Calculated properties

| Formula | System | Functional | Remark | log10 k$_f$(200 °C) in s⁻¹ | log10 k$_f$(300 °C) in s⁻¹ | log10 k$_f$(400 °C) in s⁻¹ | log10 of the backward rate constant in site⁻¹ s⁻¹ at 300 °C and unit coverages |
|---|---|---|---|---|---|---|---|
| CCC* + C* formation from the star isomer of C4* on the (321) surface of molybdenum | star-C4: three bare carbon atoms around a fourth | harmonic transition-state theory on optB88-vdW//rev-vdW-DF2 | the same calculation in rev-vdW-DF2 missed its lab check on barriers | 10.6 | 11.1 | 11.4 | -0.2 |